crystal & space group & case & method & remark & result \\
\hline
bare RuAl(110) & - & ordered monolayer of the phosphonic acid C7H9O3P (R-PO(OH)2 → RPO3H* + ½ H2, R = benzyl), 3.19 molecules per nm², 2 per cell & optB88-vdW on rev-vdW-DF2 geometries & not checked against measurements; r2SCAN+rVV10's magnetism here may be an artefact; noisy by about 0.05 eV & bare-substrate work function 4.92 eV \\
single Ni adatom at a triangular-microfacet step edge (B step) on the (0001) face of Mg & - & - & transition-state theory on RPBE with r2SCAN+rVV10's prefactor & the same calculation in r2SCAN+rVV10 missed its lab check on barriers; the adatom is metastable, as it's lower once it enters or rearranges the surface & jump rate per path parallel to the step at its foot, 25 °C 8.8e+07 s⁻¹; jump rate per path parallel to the step at its foot, 100 °C 7e+08 s⁻¹; jump rate per path parallel to the step at its foot, 250 °C 7.4e+09 s⁻¹; jump rate per path parallel to the step at its foot, 400 °C 2.7e+10 s⁻¹ \\
Ir(CH2CHCHCH2) adsorbed on Ir(100) & - & - & rev-vdW-DF2 & - & Bader charge on the adsorbate (net) -0.02 e; ΔΦ upon adsorption (1 adsorbate per 1.19 nm²) -0.92 eV; harmonic ν$_{max}$ of the adsorbate 3081 1/cm \\
amorphous Ga-Zn oxide (Ga:Zn = 1:2) & - & Zn atom (neighbours O at 1.92, 1.92 and 2.05 Å; H at 1.63 Å; nearest metal Zn at 2.60 Å; 1.63 Å from the defect) at an O vacancy with one H 3.9 Å away (charge -1; as H on metal; the missing O was bonded to 4 Zn; the metals nearest to the vacant site are Zn at 1.6 Å, Zn at 1.8 Å, Zn at 1.9 Å, Zn at 2.1 Å and Zn at 2.9 Å) & HSE06 on r2SCAN geometries & such values missed their lab check; a learned potential made the glass; it may ionize in a larger cell; metals trap two of the electrons, and in HSE06 such forms are almost never as stable as charge +1 & ⁶⁷Zn NQCC (C_Q) 32.6 MHz; asymmetry parameter η of the electric field gradient tensor 0.40 \\
fluorinated anatase TiO$_{2}$(001) (F_term = 4.7 nm⁻²) & - & etch step *TiF + HF(g) → *TiF-F + H (on 1 O) (HF splitting its H-F bond), surface unit cell of 1.28 nm² & ωB97M-V//r2SCAN+rVV10 & not checked against measurements; a higher saddle may lie on the way; the saddle covers only a later part of the step & activation energy from the adsorbed state 0.39 eV; transition state energy with respect to the separated reactants -0.15 eV; largest cumulative energy rise between any state and a later one on the reaction pathway 0.39 eV \\
HfO$_{2}$($\bar{1}$11) (monoclinic, hydroxylated, 2.3 terminal OH + 2.3 bridging OH + 2.3 H$_{2}$O per nm²) & - & O atom (in C5HF6O2; bonded to C; accepting 2 H bonds from O) of reacted hexafluoroacetylacetone (enol) (split into C5HF6O2 (on Hf) and H (on O)), adsorbate coverage of 0.76 per nm² & r2SCAN ΔSCF on r2SCAN+rVV10 geometries & its lab check passed, but had no case like this; other products may be lower & binding energy E$_{b}$ of the oxygen 1s level with respect to the vacuum level of the surface without adsorbates (calibrated to one measured line) 536.83 eV; binding energy offset of the oxygen 1s photoemission peak from the substrate's own peak 2.10 eV; O 1s initial-state shift vs. the substrate line 1.40 eV; final-state (screening) contribution to the O 1s binding energy shift from the substrate line 0.70 eV \\
alpha-tin monoxide & - & Na–H complex ($\mathrm{Na_{Sn}}$–$\mathrm{H_{i}}$), charge 0, atom: Sn with 3 O at 2.11 to 2.20 Å, 3.7 Å from the defect & r2SCAN meta-GGA & - & Sn Bader charge q (ground state) 1.27 e; Sn Bader charge variation ΔQ with respect to the perfect lattice -0.05 e \\
α-cristobalite SiO2(101) with 4.9 OCH3 per nm² & - & one impact of a neutral 25 eV Ar atom, incident along the normal, aimed at a point 0.1 Å from the highest Si atom, on a line that passes 1.24 Å from H 1.9 Å above the top and 1.33 Å from C 0.8 Å above the top, slab at 0 K, depths below the host's highest atom, negative above it & r2SCAN molecular dynamics & the total energy wasn't well conserved; one trajectory, not a mean & projectile KE after 42.2 fs 9.50 eV; projectile KE after 72.1 fs 7.40 eV; projectile KE after 111.7 fs 2.23 eV; projectile KE after 189.6 fs 1.96 eV; projectile KE after 250 fs 1.94 eV \\
an N dangling bond (backed by two Si) with S in place of the N near the interface of nitrided SiO2 on Si0.75Ge0.25(110) strained to Si & - & 0.2 Å into the Si0.75Ge0.25 from interface 2 & HSE06 hybrid DFT & one site in one model; shallow levels aren't counted & charge state stable throughout the band gap of Si$_{0.75}$Ge$_{0.25}$ 0.00 e \\
pristine AlN(10$\bar{1}$0) & - & band of the torsion of CH3 bonded to N (mixed with the motion of the slab's own bonds; 5 modes per cell) at the reacting site after the step Hf(NMe2)4 → Hf(NMe2)3* + NMe2*, 0.9 nm² supercell & HSE06-D3(BJ) & the product may have lower forms; less sure, as it couples to atoms that were held & intensity-weighted ⟨ν̃_harm⟩ 326 1/cm \\
fcc Cu Σ11 (332)[1$\bar{1}$0] symmetric tilt GB with Mg at the boundary & - & on Cu sites, solute coverage 0.83 atoms/nm² & LAK + Landauer transport & the same calculation in r2SCAN missed its lab check on pure metals' clean boundaries; may not be converged & Δγ$_{GB}$ (specific resistance change from the clean GB) -0.004 fΩ m²; area-normalized resistance 0.183 fΩ m²; mean probability of electron backscattering at the interface 17.0 %; Landauer–Büttiker conductance per unit area 0.9299 ×10¹⁵ S/m² \\
interstitial O near the SiO$_{2}$/4H-SiC interfaces on both polar faces (model 3) & - & depth 4.6 Å into 4H-SiC measured from interface 1, the (0001) Si face of 4H-SiC facing SiO$_{2}$, 1 C and 1 Si bonding partners at charge 0, 3 Si at charge -2 & HSE06 hybrid DFT & one site in one model; a metastable level; this method missed its lab check & Fermi level above the 4H-SiC VBM at which charge states -1 and -2 have equal formation energy 2.14 eV; depth of the -1/-2 charge transition level below the conduction band edge of 4H-SiC 1.00 eV; (-1/-2) charge transition level above the VBM of amorphous SiO$_{2}$ 4.60 eV; (-1/-2) charge transition level below the CBM of amorphous SiO$_{2}$ 2.87 eV \\
hydroxylated rutile SnO2(110), with 4.7 terminal OH and 4.7 bridging OH per nm² & - & reaction O-SnCl3* + H2O → O-SnCl2(OH)* + HCl (co-reactant's ligand exchange; following O-H* + SnCl4 → O-SnCl3* + HCl; the grafted Sn is bonded to one O and one OH of the surface), 1.29 nm² cell & HSE06-D3(BJ)//r2SCAN+rVV10 & not checked against measurements; sensitive to the slab's thickness & precursor-state adsorption energy before reaction (negative = bound) -0.62 eV; energy of reaction between isolated reactants and isolated products 0.61 eV; reaction energy at the most stable site found, from separated reactants to separated products 0.40 eV; reaction energy ΔE, separated reactants → adsorbed products (before desorption) 0.23 eV; product desorption energy 0.39 eV \\
unmodified rhodium (111) & - & ordered monolayer of the phosphonic acid C6H7O3P (R-PO(OH)2 → RPO3H* + ½ H2, R = phenyl), 2-molecule cell, 4.02 molecules/nm² & optB88-vdW on rev-vdW-DF2 geometries & not checked against measurements & reaction energy per molecule relative to the uncoated surface and gas-phase molecules (negative = favorable) -2.12 eV \\
reaction Al(CH3)2(Cp)* → Al(CH3)(Cp)* + CH3* on Al-terminated NiAl(100) & - & - & rev-vdW-DF2 & this method puts whole depositions too far uphill; an adsorbate's ring lies on the surface, and has nearly left its metal & energy change of the surface reaction, each species adsorbed on its own -0.29 eV \\
reaction HfHCp(NH)Cl* → HfCp(NH)Cl* + H* on Hf/N-terminated HfN(100) & - & - & optB88-vdW//rev-vdW-DF2 & this method puts whole depositions too far uphill & energy change of the surface reaction, each species adsorbed on its own 0.45 eV \\
substitutionally W-doped Zn$_{2}$SnO$_{4}$ (P$_{4122}$) (6.25% of Zn sites, 1.5×10²¹ cm⁻³) & - & neutral dopant in a periodic supercell, site coordinated by 6 O, undoped r2SCAN lattice parameters, site symmetry 2, without SOC & LAK on r2SCAN geometries & not checked against measurements & calculated undoped host band gap 2.263 eV \\
ordered Ga$_{0.75}$Al$_{0.25}$P & P$\bar{4}$3m, no. 215 & Ar interstitial ($\mathrm{Ar_{i}}$), ordered alloy & r2SCAN meta-GGA & - & Bader charge of the Ar atom in charge state +2 -0.08 e; Bader charge of the Ar atom in charge state 0 -0.20 e \\
an O vacancy near the interface of amorphous La2O3 on amorphous HfO2 & - & 5.4 Å into the amorphous HfO2 from interface 1, at a site bonded to 3 Hf & HSE06 hybrid DFT & one site in one model; a metastable level; the glass itself may hold the carrier; not converged with the cell's size; a lower structure may be missing; this method missed its lab check; includes rebonding & vertical defect level above the valence band edge of amorphous La$_{2}$O$_{3}$, charge state +1 to +2 2.33 eV; Franck-Condon relaxation energy in charge state +2 after the vertical transition from +1 1.83 eV; mass-weighted structural difference between the equilibrium geometries in charge states +2 and +1 11.3 amu^½ Å \\
CH$_{3}$CH$_{2}$I* on cod-precovered Ru(0001) (1.3 cod/nm²) & - & 1.59 nm² cell, cod: 1,5-cyclooctadiene & rev-vdW-DF2 & - & shortest interfacial I–Ru bond, adsorbate I to surface Ru 2.70 Å; longest intra-adsorbate C-H bond length 1.11 Å; adsorbate C–C bond length 1.50 Å; r(C–I) within the adsorbate 2.31 Å \\
4H-silicon carbide & - & Al–Al complex ($\mathrm{Al_{Si}}$–$\mathrm{Al_{Si}}$), both defects at cubic (k) sites of the Si sublattice, net magnetic moment 2 μB at q = 0 and 1 μB at q = -1, not the lowest-energy form but a metastable one at q = -1 & HISS & the spin is unsure; from an extrapolated curve; such values missed their lab check & E(q = 0, R$_{eq}$ of q = -1) − E(q = 0, R$_{eq}$ of q = 0) 0.14 eV; S$_{HR}$ in charge state 0, from the geometry of charge state -1 1.9 \\
layered hexagonal Zn$_{0.67}$Mg$_{0.33}$O, held flat, with Zr substituted on 2.08% of cation sites and 2.08% of cation sites left vacant for charge compensation & - & zero stress, one Zn$_{30}$Mg$_{16}$ZrO$_{48}$ special quasirandom structure (SQS) & r2SCAN+rVV10 & - & mean Bader net atomic charge on zinc 1.30 e; mean Bader net atomic charge on magnesium 1.74 e; mean Bader net atomic charge on zirconium 2.56 e; mean Bader net atomic charge on oxygen -1.45 e \\
bare Ta(110) & - & C atom (in C2H5Al; bonded to 3 H and Al) of reacted AlMe3 (split into C2H5Al (on Ta), H (on Ta) and CH3 (on Ta)), coverage 0.81 per nm² & r2SCAN ΔSCF on r2SCAN+rVV10 geometries & not checked against measurements; other products may be lower; a charge-transfer final state, so the main line may lie higher & ΔBE(C 1s) vs. C bonded to 3 H and Al in AlMe3(g) (adsorbate-free surface work function added) -1.07 eV; final-state (screening) part of the C 1s shift (relative to C bonded to 3 H and Al in gaseous AlMe3, after adding the adsorbate-free surface's work function) -2.04 eV \\
transition state for hydrolysis of the In-N bond of the InF$_{2}$(H$_{2}$O)-NHIn(OH)$_{2}$(H$_{2}$O) cluster model of InN in water & - & 3 further explicit waters, in pure water, hydrolysis; at this point: In-N breaks and H transfer & ωB97M-V/SMD//B3LYP-D4 & - & Wiberg bond order between the central In and the leaving N 0.11; IAO charge on the central In atom 1.65 e; IAO charge q(N) of the leaving atom -1.02 e \\